Simulation summary

Q: What does DFT-r2SCAN give for Li2Si (R-3m, #166)?
A: The V/N is 16.8 Å^3/atom.

Q: What does r2SCAN+U give for KMgO12Pb2V3Zn (Ibca, #73)?
A: The heat of formation is -2.26 eV per atom.

Task: estimate the DFT-r2SCAN result for Al2CuNaTe4 (Pc, #7).
Answer: r2SCAN-calculated ε_inf 6.74

Task: estimate the DFT-r2SCAN result for CdCs6GeSb4 (P21/m, #11).
Answer: magnetic moment per atom 0.00 μB per atom